When a Ga atom (with a share of the trapped electrons; neighbours O at 1.90, 1.95 and 1.95 Å; nearest metal Ga at 2.50 Å; 1.09 Å from the defect) at an O vacancy with one H 3.0 Å away (charge -1; as H on metal; the missing O was bonded to 2 Ga and 2 Zn; the metals nearest to the vacant site are Ga at 1.1 Å, Ga at 1.7 Å, Zn at 2.5 Å, Ga at 3.2 Å and Zn at 3.4 Å) in amorphous Ga-Zn-O with Ga:Zn = 2:1 is calculated with LAK ΔSCF on r²SCAN geometries (remark: not checked against measurements; a learned potential made the glass; metals trap two of the electrons; includes a lasting rearrangement of the glass; without the cell's charged background, about 0.2 eV higher per unit of positive charge), the core-level Ga 2p binding-energy shift (relative to its element's mean in the defect-free film) is -0.36 eV.
We ran PBEsol ΔSCF on HSE06 geometries on a Ga atom (bonded to 3 N at 1.91 to 1.93 Å and 1 Cl at 2.46 Å; bonded to the added Cl; 0.8 Å into the GaN from the interface at the Ga face (0001) of GaN) at a Ga dangling bond (backed by three N) with added Cl (charge 0; 0.1 Å into the amorphous SiO2 from the interface at the Ga face (0001) of GaN) in a stack of polar-oriented GaN with SiO₂ overlayers (remark: atoms' shifts narrowly missed their lab check; one small model of the interface) and found that its core-level Ga 2p binding-energy shift (relative to the same atom without the defect) is 1.13 eV, its initial-state part of the Ga 2p shift (relative to the same atom without the defect) is 1.06 eV and its final-state (screening) part of the Ga 2p shift (relative to the same atom without the defect) is 0.07 eV.
We ran HSE06 ΔSCF on r²SCAN geometries on a Ga atom (neighbours O at 1.80, 1.88 and 2.01 Å; H at 1.57 Å; nearest metal In at 3.18 Å; 1.57 Å from the defect) at an O vacancy holding one H (charge -1; as H on metal; the missing O was bonded to 1 In, 1 Ga and 2 Zn; nearest metals Ga at 1.8 Å, Zn at 2.1 Å, In at 2.4 Å, Zn at 2.7 Å and Ga at 3.2 Å) in amorphous mixed oxide of indium, gallium and zinc in the atomic proportions 3:2:1 (remark: not checked against measurements; a learned potential made the glass; it may ionize in a larger cell; metals trap two of the electrons, and in HSE06 such forms are almost never as stable as charge +1; without the cell's charged background, about 0.2 eV higher per unit of positive charge) and found that its core-level Ga 2p binding-energy shift (relative to its element's mean in the defect-free film) is 0.31 eV.
We ran HSE06 ΔSCF on r²SCAN geometries on the metal atom (of those within 4 Å) whose 1s level changes most at an O vacancy (charge +2) in amorphous In-Ga-O with In:Ga = 1:1 (remark: not checked against measurements; a learned potential made the glass; without the cell's charged background, about 0.2 eV higher per unit of positive charge; some sites include a lasting rearrangement of the glass) and found that its core-level Ga 2p binding-energy shift (relative to its element's mean in the defect-free film, mean over 11 sites where that is Ga) is 0.12 eV, its core-level Ga 2p binding-energy shift (relative to its element's mean in the defect-free film, lowest of 11 sites where that is Ga) is -0.71 eV, its core-level Ga 2p binding-energy shift (relative to its element's mean in the defect-free film, highest of 11 sites where that is Ga) is 0.81 eV, its core-level Ga 2p binding-energy shift (relative to its element's mean in the defect-free film, mean over the 5 sites where it's bonded to 4 O) is 0.47 eV and its core-level Ga 2p binding-energy shift (relative to its element's mean in the defect-free film, mean over the 6 sites where it's bonded to 5 O) is -0.17 eV.
We ran HSE06 ΔSCF on r²SCAN geometries on a Ga atom (neighbours O at 1.81, 1.85, 1.87 and 1.88 Å; nearest metal Ga at 2.79 Å; 3.96 Å from the defect) at an O vacancy (charge +2; the missing O was bonded to 1 In and 2 Ga; nearest metals In at 2.2 Å, Ga at 2.4 Å, Ga at 2.8 Å, Ga at 2.9 Å and Zn at 3.0 Å) in amorphous mixed oxide of indium, gallium and zinc in the atomic proportions 1:3:2 (remark: not checked against measurements; a learned potential made the glass; without the cell's charged background, about 0.2 eV higher per unit of positive charge) and found that its core-level Ga 2p binding-energy shift (relative to its element's mean in the defect-free film) is 0.73 eV.
When a Ga atom (neighbours O at 1.83, 1.85 and 1.85 Å; H at 1.58 Å; nearest metal Zn at 2.95 Å; 1.58 Å from the defect) at interstitial H (charge -1; as H on metal; nearest metals Ga at 1.6 Å, Ga at 2.0 Å, Ga at 2.9 Å, In at 3.0 Å and Zn at 3.3 Å) in amorphous mixed oxide of indium, gallium and zinc in the atomic proportions 1:3:6 is calculated with HSE06 ΔSCF on r²SCAN geometries (remark: not checked against measurements; a learned potential made the glass; usually not the lowest form at this charge; without the cell's charged background, about 0.2 eV higher per unit of positive charge), the core-level Ga 2p binding-energy shift (relative to its element's mean in the defect-free film) is -0.43 eV.
We ran PBEsol ΔSCF on HSE06 geometries on a Ga atom (bonded to 4 O at 1.86 to 1.89 Å; 2.9 Å from the defect's centre; 1.2 Å into the amorphous In3GaZn2O8 from the interface) at an O vacancy (charge +2; 1.1 Å into the amorphous In3GaZn2O8 from the interface) in a stack of all-amorphous Al₂O₃-on-In₃GaZn₂O₈ stack (remark: atoms' shifts narrowly missed their lab check; one small model of the interface; includes a wider rearrangement of the stack) and found that its core-level Ga 2p binding-energy shift (relative to the mean line inside the amorphous In3GaZn2O8 without the defect) is 0.86 eV, its initial-state part of the Ga 2p shift (relative to the mean line inside the amorphous In3GaZn2O8 without the defect) is 0.75 eV and its final-state (screening) part of the Ga 2p shift (relative to the mean line inside the amorphous In3GaZn2O8 without the defect) is 0.11 eV.
We ran LAK ΔSCF on r²SCAN geometries on the metal atom (of those within 4 Å) whose 1s level changes most at interstitial H (charge +1) in amorphous mixed oxide of indium, gallium and zinc in the atomic proportions 2:1:3 (remark: not checked against measurements; a learned potential made the glass; without the cell's charged background, about 0.2 eV higher per unit of positive charge; some sites include a lasting rearrangement of the glass) and found that its core-level Ga 2p binding-energy shift (relative to its element's mean in the defect-free film, mean over 4 sites where that is Ga) is 0.15 eV, its core-level Ga 2p binding-energy shift (relative to its element's mean in the defect-free film, lowest of 4 sites where that is Ga) is -0.16 eV, its core-level Ga 2p binding-energy shift (relative to its element's mean in the defect-free film, highest of 4 sites where that is Ga) is 0.35 eV, its core-level In 3d binding-energy shift (relative to its element's mean in the defect-free film, mean over 12 sites where that is In) is 0.21 eV, its core-level In 3d binding-energy shift (relative to its element's mean in the defect-free film, lowest of 12 sites where that is In) is -0.53 eV and its core-level In 3d binding-energy shift (relative to its element's mean in the defect-free film, highest of 12 sites where that is In) is 0.68 eV.
We ran HSE06 ΔSCF on r²SCAN geometries on a Ga atom (with a share of the trapped electrons; neighbours O at 1.84, 1.89 and 1.93 Å; nearest metal Ga at 2.44 Å; 1.74 Å from the defect) at an O vacancy holding one H (charge -1; as H on metal; the missing O was bonded to 2 Ga and 1 Zn; nearest metals Ga at 1.5 Å, Ga at 1.7 Å, Zn at 2.1 Å, Zn at 3.2 Å and Zn at 3.4 Å) in amorphous mixed oxide of indium, gallium and zinc in the atomic proportions 1:1:2 (remark: not checked against measurements; a learned potential made the glass; metals trap two of the electrons, and in HSE06 such forms are almost never as stable as charge +1; without the cell's charged background, about 0.2 eV higher per unit of positive charge) and found that its core-level Ga 2p binding-energy shift (relative to its element's mean in the defect-free film) is -0.85 eV.
When a Ga atom (neighbours O at 1.83, 1.91 and 2.02 Å; H at 1.55 Å; nearest metal Ga at 2.92 Å; 1.55 Å from the defect) at an O vacancy holding two H (charge 0; as two H on metals; the missing O was bonded to 3 Ga; nearest metals Ga at 1.9 Å, Ga at 2.3 Å, Ga at 2.7 Å, Ga at 3.0 Å and Ga at 3.3 Å) in amorphous In-Ga-O with In:Ga = 1:2 is calculated with LAK ΔSCF on r²SCAN geometries (remark: not checked against measurements; a learned potential made the glass; includes a lasting rearrangement of the glass), the core-level Ga 2p binding-energy shift (relative to its element's mean in the defect-free film) is -0.21 eV.
We ran HSE06 ΔSCF on r²SCAN geometries on the Ga_As–Mg_Ga pair in zincblende GaAs (charge +3, atom: Ga with 3 As at 2.40 to 2.49 Å and 1 Mg at 2.77 Å, 2.7 Å from the defect) (remark: such values missed their lab check, which had only other elements; one k-point can split like atoms by about 0.3 eV; less sure, as charge may have moved towards the hole) and found that its core-level Ga 2p binding-energy shift (relative to the perfect crystal) is 0.68 eV.
When a metal with a share of the trapped electrons at interstitial H (charge -1; with two electrons trapped on metals) in amorphous mixed oxide of indium, gallium and zinc in the atomic proportions 2:3:1 is calculated with HSE06 ΔSCF on r²SCAN geometries (remark: not checked against measurements; a learned potential made the glass; without the cell's charged background, about 0.2 eV higher per unit of positive charge; some sites may ionize in a larger cell; some sites aren't minima in HSE06; most sites include a lasting rearrangement of the glass; most sites are probably less stable than at charge +1), the core-level Ga 2p binding-energy shift (relative to its element's mean in the defect-free film, mean over 20 sites where that is Ga) is -0.57 eV, the core-level Ga 2p binding-energy shift (relative to its element's mean in the defect-free film, lowest of 20 sites where that is Ga) is -1.00 eV and the core-level Ga 2p binding-energy shift (relative to its element's mean in the defect-free film, highest of 20 sites where that is Ga) is 0.13 eV.